With DFT-PBE, we obtain for Fe5Pt (No. 65) an enthalpy of formation of -0.06 eV per atom. Calculations on ordered Ta0.5Nb0.5P (No. 44) ((010) in-plane biaxial strain of +2.4%) with DFT-r2SCAN yield a total energy per atom referenced to zero strain of 18.05 meV per atom and a direction-averaged in-plane stress σ_ip (positive for tension) of 7.556 GPa. Calculations on HgPbS2 (No. 115) with GW (G₀W₀@PBE) yield a theoretical smallest direct gap of 1.514 eV. Calculations on InO3Sc (No. 161) with LAK yield a theoretical smallest direct gap of 3.740 eV. With DFT-r2SCAN, we obtain for HfN3Zr2 (No. 10) a volume of 11.9 Å³/atom. With MACE-MPA-0 (machine-learned potential), we obtain for Ru5Ir (P-6m2) a volume of 13.9 Å³/atom. Calculations on MoS8TaW2 (No. 25) (uniaxial [100] strain of +2.4%, laterally clamped) with PBE+D3(BJ) yield a theoretical energy band gap of 0.00 eV. Calculations on NaLi5As2 (P3m1) with DFT (LDA) yield a softest optical mode frequency at q = 0 (negative if unstable) of 78.97 cm^-1. With PBE+U, we obtain for RbMnSO4 (P21/c) a net spin moment of 0.00 μ_B/atom. With DFT-PBEsol, we obtain for a sheet of HgPbSe2 (+0.75% in-plane biaxial strain) a hole conductivity effective mass (directional harmonic mean) of 0.076 m_0, a total energy per atom referenced to zero strain of 0.819 meV per atom and an average in-plane stress σ_2D (+ tensile, − compressive) of 0.466 N/m. With DFT-r2SCAN, we obtain for Na3SbO4 (P-43n) (+1% biaxial strain in the (111) plane) a hole conductivity effective mass (directional harmonic mean) of 3.179 m_0. Calculations on InScSe3 (No. 8) with MACE-MPA-0 (machine-learned potential) yield a volume of 25.8 Å³/atom. Calculations on Hf3Si3N8 (Pm) with MACE-MPA-0+D3(BJ) (machine-learned potential) yield a bulk modulus K of 145 GPa. Calculations on a sheet of CuSnO2 (+1% uniaxial strain along a shortest lattice vector) with DFT-r2SCAN (remark: doubtful) yield a work function Φ of 5.30 eV. With GLLB-SC, we obtain for Ca2HgI2MgN2 (No. 35) an electron effective mass m* of 0.40 m_0. Calculations on GeHfO4 (No. 216) with MACE-MPA-0 (machine-learned potential) (remark: without LO-TO splitting) yield a highest Γ-point phonon frequency of 914 cm^-1. With PET-OMAD-S (machine-learned potential), we obtain for Al2LiNaSe4 (No. 123) a bulk modulus K of 61 GPa. With DFT-PBEsol, we obtain for SrMgGe (F-43m) (on the lattice of CaMgGe) a hole conductivity effective mass (directional harmonic mean) of 0.478 m_0, a G_VRH of 25.73 GPa, a Young's modulus (Voigt–Reuss–Hill average) of 67.49 GPa, an elastic tensor component C11 of 114.5 GPa and an elastic tensor component C12 of 32.33 GPa. With DFT-PBE, we obtain for O4TaTi (No. 65) a DOS within ~0.2 eV of E_F of 0.520 states/eV per atom, a spin polarization around the Fermi energy of 58.95 % and a largest atomic spin magnetic moment of 0.509 Bohr magnetons. Calculations on a sheet of Hf3Se7TeZr (+1.2% in-plane biaxial strain) with DFT-PBEsol yield an E_vac − E_CBM of 5.05 eV. Calculations on ordered Sc0.8In0.2N (No. 166) ((0001) in-plane biaxial strain of +1%) with DFT-r2SCAN yield a theoretical smallest direct gap of 1.861 eV. Calculations on Si2GeSn (P-4m2) (-3% uniaxial strain along [001]) with GFN1-xTB (tight binding) yield a total energy per atom referenced to zero strain of 3.691 meV per atom and a tension-positive uniaxial stress of -1.553 GPa. With vdW-DF-C09, we obtain for SrAuAs (P63/mmc) (+1.5% biaxial strain in the (10-10) plane) a volume of 24.9 Å³/atom. With AM05, we obtain for Ge2O6Sn (No. 21) a volume of 18.3 Å³/atom.